DFT results

We ran PBEsol on FeCoPd4Ni10 [#12] (+0.5% uniaxial strain along [010]) and found that its average DOS within approximately ±0.4 eV of the Fermi level is 1.283 states/eV per atom, its electron spin polarization in an energy window around EF is -52.17 %, its max. atomic spin moment ms is 2.731 μ_B, its energy relative to the unstrained structure is 0.200 meV atom⁻¹ and its uniaxial stress (+ tensile, − compressive) is 1.069 GPa.
When MnTe2 [#166] is calculated with SCAN+rVV10, the magnetic moment is 1.04 Bohr magnetons per atom.
We ran WC on FeAl5 [#189] (no spin) and found that its average DOS within approximately ±0.4 eV of the Fermi level is 0.495 states/eV per atom.
We ran r²SCAN on Be4CdSe5 [#156] and found that its average volume per atom is 19.3 Å³/atom.
When Ca2AgHgAs2 [P-6m2] (on the lattice of Ca2AgAuAs2) is calculated with r²SCAN, the average DOS within approximately ±0.2 eV of the Fermi level is 0.485 states/eV per atom.
We ran PET-MAD-S 1.6 (machine-learned potential) on Ge5S3Se2 [Immm] and found that its formation energy per atom is -0.15 eV per atom.
When NpO2 [#225] is calculated with PBEsol, the modulus of rigidity (Hill average) is 92.55 GPa, the aggregate Young's modulus Y (VRH) is 243.7 GPa, the elastic stiffness coefficient c11 is 400.2 GPa, the elastic stiffness coefficient c12 is 131.6 GPa, the elastic stiffness coefficient c44 is 71.84 GPa and the max. atomic spin moment ms is 3.085 μ_B.
We ran PET-OMat-S (machine-learned potential) on ScAgGa [P-62m] and found that its formation energy per atom is -0.40 eV per atom.
We ran WC on MgCdZn4Se6 [P3m1] and found that its calculated energy gap is 1.04 eV.
When BaLa2CaS5 [I4/mcm] is calculated with HSE06, the calculated energy gap is 2.07 eV.
When Eu3Pt2Al7 [#166] is calculated with PBE+U, the magnetic moment is 1.80 Bohr magnetons per atom.
When NiCu3Al [#107] (at 2.5 GPa) is calculated with HSE06, the average volume per atom is 11.8 Å³/atom.